r²SCAN+rVV10 run on RbMn₄As₃ in No. 123 finished: density = 4.96 g/cm^3, energy above the lowest-energy combination of other phases = -52 meV per atom, cohesive energy of the solid = 3.54 eV/atom
r²SCAN+U run on CaCo4O5 in Cmc21 finished: density = 4.60 g/cm^3
r2SCAN run on NbBe₂ in No. 227 finished: density = 5.29 g/cm^3, energy above the lowest-energy combination of other phases = 20 meV per atom, cohesive energy of the solid = 4.89 eV/atom, N(EF) = 0.46 per eV per atom; vs experimental value: density 5.279 g/cm³ (X-ray density)
r2SCAN run on TiMo in No. 74 finished: density = 7.48 g/cm^3, cohesive energy of the solid = 5.27 eV/atom, N(EF) = 1.11 per eV per atom
r2SCAN run on LiBH₂S in No. 67 finished: density = 0.93 g/cm^3, cohesive energy of the solid = 3.53 eV/atom
r²SCAN+rVV10 run on H₄P₃O₂Cl₇ in No. 1 finished: density = 1.82 g/cm^3, energy above the lowest-energy combination of other phases = 86 meV per atom, cohesive energy of the solid = 3.04 eV/atom
r²SCAN+U+rVV10 run on spinel Co₂TiO₄ in No. 227 finished: density = 5.10 g/cm^3, energy above the lowest-energy combination of other phases = 31 meV per atom; vs experimental value: density 5.1 g/cm³
r²SCAN+U run on La₂TiVO₆ in No. 14 finished: density = 6.32 g/cm^3, energy above the lowest-energy combination of other phases = -33 meV per atom
r2SCAN run on NaLiB2O4 in P21/c finished: density = 2.45 g/cm^3, energy above the lowest-energy combination of other phases = 29 meV per atom, cohesive energy of the solid = 5.77 eV/atom
r2SCAN run on Pd2PtAg in R-3m finished: density = 13.83 g/cm^3, N(EF) = 1.327 per eV per atom
r²SCAN+D4 run on C₈H₁₀S₂ in No. 1 finished: density = 1.38 g/cm^3, energy above the lowest-energy combination of other phases = 126 meV per atom
BEEF-vdW run on L12 HfPt₃ finished: density = 19.09 g/cm^3, N(EF) = 0.06 per eV per atom